Crystal & Space group & System & Functional & Remark & Result \\
\hline
alpha-quartz SiO2 & P3221 & S on O's site next to interstitial H, charge 0, spin 1/2, about C1 symmetry, nucleus: S with 2 Si at 2.08 to 2.09 Å and 1 H at 2.21 Å, part of the defect, 2.21 Å from the atom with the most spin & PBEsol on HSE06 geometries & this charge is never the stable one; the isotropic part lacks core polarization & isotropic ³³S hyperfine coupling a 22.0 MHz; axial ³³S hyperfine coupling b (A∥ = a + 2b) 17.3 MHz \\
TaSi2 & P6222 & C40 structure, in shear on (11-20) along [0001], other stresses relaxed & DFT-r2SCAN & - & stiffness of the softest long-wavelength acoustic wave (at 19.2% shear strain) 32.6 GPa \\
InGaZnO4 & P2/m & W on In's site, Ga and Zn ordered in rows, charge +2, spin 1/2, on the In site with 6 O at a mean 2.19 Å, about Ci symmetry & DD-PBE0 on HSE06 geometries & sensitive to the k-mesh & net spin on all the Ga atoms 0.01 electrons; net spin on all the In atoms 0.03 electrons; net spin on all the O atoms 0.20 electrons; net spin on all the W atoms 0.76 electrons; net spin on all the Zn atoms 0.00 electrons \\
wurtzite GaN & P63mc & Mn on Ga's site next to a vacancy of Ga, charge -3, spin 2, about Cs symmetry, nucleus: Ga with 4 N at 1.92 to 1.96 Å, 3.19 Å from the atom with the most spin, mean of 2 alike & PBEsol on HSE06 geometries & may be spin-contaminated & quadrupole coupling eQVzz/h of ⁶⁹Ga -6.81 MHz; net spin on the atom (in its Voronoi cell) 0.014 electrons \\
fluorinated (111) surface of cubic bixbyite Y$_{2}$O$_{3}$, 3.1 F atoms/nm² & - & reaction YH* + F* + SiH4(g) → YH2* + SiH3F(g) at a top Y atom (originally bonded to 3 O and 3 F), in-plane supercell area: 1.94 nm2 & r2SCAN+rVV10 & not checked against measurements & reaction energy of the ligand's uptake 1.32 eV \\
amorphous In-Ga-Zn-O (In:Ga:Zn = 1:3:2) & - & O atom (of a hydroxyl; neighbours Zn at 1.96 Å (which has 5 O), Zn at 2.03 Å (4 O), In at 2.56 Å (4 O); H at 0.974 Å; 0.97 Å from the defect) at interstitial H (charge -1; as a hydroxyl; nearest metals Zn at 2.4 Å, Zn at 2.4 Å, Zn at 2.4 Å, Ga at 2.6 Å and In at 2.7 Å) & r2SCAN ΔSCF & a learned potential made the glass; metals trap two of the electrons, and in HSE06 such forms are almost never as stable as charge +1; includes a lasting rearrangement of the glass; without the cell's charged background, about 0.2 eV higher per unit of positive charge & core-level O 1s binding-energy shift (relative to its element's mean in the defect-free film) 0.45 eV \\
HF$_{2}$⁻-induced splitting of YCl$_{2}$(H$_{2}$O)-OY(OH)$_{2}$(H$_{2}$O) (Y$_{2}$O$_{3}$ model cluster) at its Y–O bond under aqueous conditions & - & plus 3 explicit H2O, etchant conc. 1 M, route beginning with attachment of the incoming group to the metal & ωB97M-V/C-PCM//B3LYP-D4 & this method missed its lab check; the change with temperature is unreliable; the metal has fewer neighbors than in many solids, so may react far more easily than its film; the metal may hold too few waters; ωB97M-V's barriers on metals are below measured ones; forms with a further bridge, which can be much lower, were left out & log10 of the Eyring rate per bond in s⁻¹ (80 °C, 1 mol/L of etchant) 3.5 \\
bixbyite In$_{2}$O$_{3}$ & - & In-site Ag, charge +1, spin 1/2, on the In site with 6 O at a mean 2.18 Å, about Ci symmetry, nucleus: O with 1 Ag at 2.04 Å and 3 In at 2.21 to 2.26 Å, 2.04 Å from the atom with the most spin, mean of 4 alike & r2SCAN on HSE06 geometries & in a test radical the isotropic part was over 25% off the all-electron value & isotropic ¹⁷O hyperfine coupling a -11.7 MHz; axial ¹⁷O hyperfine coupling b (A∥ = a + 2b) -6.21 MHz \\
a free-standing (100) film of 6 cation layers cut from polar orthorhombic (Pca21) Hf0.5Zr0.5O2 & - & polar axis c, Hf and Zr in alternate planes, with 2 × (O replaced by 2 F) on each face per 26 Å² cell & one-shot HSE06 on r2SCAN+rVV10 orbitals and geometries & not checked against measurements; the bare film is only metastable & energy change from the bare film (per O replaced by 2 F, taking up HF and giving off H2O, negative if favorable) -2.021 eV; change in ionisation energy from the bare film (from the bulk band edge, mean of both faces) 1.52 eV \\
hydroxylated α-Al$_{2}$O$_{3}$(0001) surface with 15.3 bridging OH groups per nm² & - & band of the O-H stretch of weakly hydrogen-bonded OH bonded to two Al (2 modes per cell) at the reacting site before the step O-H* + O-HfCl3* → (O)2HfCl2* + HCl (earlier: HfCl4 binds at O-H and loses Cl as HCl), slab model with a cell area of 1.4 nm² & r2SCAN+rVV10 & - & mean length of the stretching bonds 0.964 Å; Cartesian force constant between the bond's two atoms (along the bond) 47.7 eV/Å²; hydrogen-bond length from H to Cl 2.33 Å \\
m-ZrO$_{2}$ & - & Zr-site Cd, total magnetic moment 1 μB for q = -1 and 0 μB for q = -2 & DFT-r2SCAN & one charge is never the lowest (negative U); the host also self-traps holes; such energies were too low in their lab check & vertical photoionization energy (hole release from charge -1) 1.37 eV \\
amorphous In-Ga oxide (In:Ga = 1:5) & - & O atom (neighbours Ga at 1.84 Å (which has 5 O), Ga at 1.88 Å (4 O), Ga at 2.05 Å (4 O); 2.45 Å from the defect) at an O vacancy with one H 2.2 Å away (charge -1; as H on metal; the missing O was bonded to 3 Ga; the metals nearest to the vacant site are Ga at 1.5 Å, Ga at 1.6 Å, Ga at 2.2 Å, In at 3.2 Å and Ga at 3.4 Å) & DFT-r2SCAN & not checked against measurements; a learned potential made the glass; metals trap two of the electrons, and in HSE06 such forms are almost never as stable as charge +1; without the cell's charged background, about 0.2 eV higher per unit of positive charge; with the core hole its sign may differ & initial-state O 1s binding-energy shift (relative to its element's mean in the defect-free film) -0.07 eV; initial-state O 1s binding-energy shift (relative to the same atom without the defect) -0.73 eV \\
adsorbate-free Al(111) & - & surface Al atom (bonded to H and 6 Al; 0.3 Å above the adsorbate-free surface's top heavy atom) beside the adsorbed product of the step SiH3* → SiH2* + H* (earlier: SiH4 dissociates at its bond to H), θ = 0.91 nm⁻² & PBEsol ΔSCF on r2SCAN+rVV10 geometries & its lab check passed, but had no case like this; the product may have lower forms & core-level Al 2p3/2 binding energy (from the Fermi level, calibrated to one measured line) 72.51 eV; core-level Al 2p3/2 binding-energy shift (relative to the substrate's own line) -0.13 eV \\
diffusion of the pair of substitutional S and a vacancy on Si sites in bulk fluorite CoSi2 & - & - & RPBE & not checked against measurements & migration barrier 1.73 eV \\
Ge(001) with an overlayer of Al$_{2}$O$_{3}$ & - & O atom (bonded to 4 Al at 1.79 to 2.08 Å; 2.5 Å from the defect's centre; 2.9 Å into the amorphous Al2O3 from the interface) at an O vacancy (charge +2; 3.5 Å into the amorphous Al2O3 from the interface) in a stack & HSE06 ΔSCF & atoms' shifts narrowly missed their lab check; one small model of the interface; includes a wider rearrangement of the stack & core-level O 1s binding-energy shift (relative to the same atom without the defect) 2.43 eV \\
N_O with added H near the a-Al$_{2}$O$_{3}$/a-In$_{3}$GaZn$_{2}$O$_{8}$ interface & - & within non-crystalline In$_{3}$GaZn$_{2}$O$_{8}$, 2.4 Å from interface no. 1 & TASK & one site in one model; shallow levels aren't counted; the passivant doesn't stay bonded at the defect; includes a wider rearrangement of the stack; a more oxidized form may be more stable; its depth differs with its charge & stable charge with the Fermi level at the VBM of amorphous In3GaZn2O8 6 e; stable charge with the Fermi level at the CBM of amorphous In3GaZn2O8 0.00 e \\
reaction HfCpCl3* → Hf(cyclo[CCHCHCHCH])Cl3* + H* on Si-terminated HfSi(210) (axes b < c < a) & - & - & r2SCAN+rVV10//rev-vdW-DF2 & the same calculation in rev-vdW-DF2 missed its lab check; the barrier may be too low, as DFT didn't follow the whole path & activation barrier from the adsorbed reactant 0.91 eV; energy of the transition state relative to the gas-phase reactant -1.57 eV \\
Ag & Fm$\bar{3}$m & Ru diffusion by exchange with a vacancy, replacing silver, with a silver-site vacancy as its partner & PBEsol on r2SCAN geometries & the same calculation in r2SCAN missed its lab check on differences between solutes & activation energy of diffusion with equilibrium vacancies 2.35 eV; activation energy of diffusion at a fixed vacancy concentration 1.36 eV \\
amorphous InGaO_x (In/Ga = 1/2) & - & O atom (bonded to 3 In and 1 Ga; 3.74 Å from the defect) at interstitial H (charge -1; as H on metal; nearest metals Ga at 1.5 Å, Ga at 1.9 Å, Ga at 2.8 Å, In at 3.0 Å and Ga at 3.1 Å) & DFT-r2SCAN & such values missed their lab check; a learned potential made the glass; usually not the lowest form at this charge & quadrupole coupling C_Q of ¹⁷O 1.32 MHz; field-gradient asymmetry η 0.87 \\
initially bare TiN(100), after adding 8.4 Cl per nm² & - & one impact of a neutral 25 eV Ar atom, θ = 0° from the surface normal, impact parameter b = 1.36 Å (Cl, height 2.2 Å) and 1.01 Å (N, depth 0.3 Å), T$_{slab}$ = 0 K, depth = 0 at the topmost host atom, negative above & r2SCAN molecular dynamics & one trajectory, not a mean & distance from the projectile to its nearest atom (at 41 fs) 2.26 Å; distance from the projectile to its nearest atom (at 50.6 fs) 1.95 Å; distance from the projectile to its nearest atom (at 56.1 fs) 1.79 Å; distance from the projectile to its nearest atom (at 67.5 fs) 2.14 Å; distance from the projectile to its nearest atom (at 114.2 fs) 2.76 Å; distance from the projectile to its nearest atom (at 153.5 fs) 3.38 Å \\
anatase TiO$_{2}$ (I41/amd) with a 3.12% W fraction on the Ti sublattice (9.1×10²⁰ cm⁻³) & - & without spin-orbit coupling, periodic arrangement of neutral dopant atoms, undoped bulk r2SCAN cell dimensions & DFT-r2SCAN & not checked against measurements & mean energy of the W d level in the conduction band (above the valence band edge) 3.38 eV; bottom of the W d level in the conduction band (above the valence band edge) 3.34 eV; top of the W d level in the conduction band (above the valence band edge) 3.42 eV; filling of the W d level in the conduction band 0.0 %; share on W of the W d level in the conduction band 28 % \\
Pt$_{2}$Si & I4/mmm & free-standing 2.96 nm thick (101) film, slab of 27 atomic planes cleaved to leave Pt 0.82 Å above the underlying Si plane on each face, conduction along [010] at 300 K & PBEsol on rescaled r2SCAN geometries & not checked against measurements & ballistic conductance per width (Fermi level shifted by -0.2 eV) 16.0 G₀/nm; ballistic conductance per width (Fermi level shifted by -0.1 eV) 15.3 G₀/nm; ballistic conductance per width (Fermi level shifted by +0.1 eV) 15.6 G₀/nm; ballistic conductance per width (Fermi level shifted by +0.2 eV) 15.6 G₀/nm \\
the gas-phase dissociation Hf(OMe)3(OSiMe3)⁺ → Hf(OMe)3 + OSiMe3⁺ (rearranged) & - & - & ωB97M-V//ωB97X-D3(BJ) & not checked against measurements & dissociation energy at 0 K 3.12 eV \\
reaction Ni(dmap)2* + H* → Ni(dmap)* + Hdmap* on Ni/Si-terminated NiSi(111) & - & Hdmap: 1-dimethylamino-2-propanol, dmap: 1-dimethylamino-2-propoxide & RPBE//rev-vdW-DF2 & the saddle is only one stage's, and another may be higher; the barrier may be far too high, as the path may not begin at the reactant's lowest pose; DFT didn't follow the whole path & activation barrier from the separately adsorbed reactants 3.33 eV \\